GaTl2Ho5 in I4/mcm, neutral thallium vacancy, Tl-rich | r²SCAN | ΔEf: 2.5 eV
InPd3Sr2 in R-3m, neutral palladium vacancy, Pd-rich | r²SCAN | ΔEf: 1.7 eV
Sc3AgS in Pnma, neutral Ag vacancy, Ag-rich | r²SCAN | ΔEf: 1.7 eV
Cu3Au-type Pt3Mg, neutral platinum vacancy, Pt-rich | r²SCAN | ΔEf: 1.6 eV
Al4GeS4 in F-43m, neutral sulfur vacancy, S-rich | r²SCAN | ΔEf: 3.7 eV
Ag2RaGeS4 in I-42m, neutral silver vacancy, Ag-rich | r²SCAN+rVV10 | ΔEf: 0.4 eV
Au3K3Sb2 in R-3m, neutral gold vacancy, Au-rich | r²SCAN+rVV10 | ΔEf: 1.1 eV
Na2Pt3Sb in R-3m, neutral Pt vacancy, Pt-rich | r²SCAN | ΔEf: 1.2 eV
BiSbTe3 in R3m, neutral bismuth vacancy, Bi-rich | r²SCAN+rVV10 | ΔEf: 1.7 eV
InAu2Mg3 in Pmc2_1, neutral magnesium vacancy, Mg-rich | r²SCAN | ΔEf: 0.9 eV
Cu5Pd5Sm2 in Pmmm, neutral copper vacancy, Cu-rich | r²SCAN | ΔEf: 1.4 eV
Sr4Ba3O7 in R-3m, neutral oxygen vacancy, O-rich | r²SCAN | ΔEf: 6.7 eV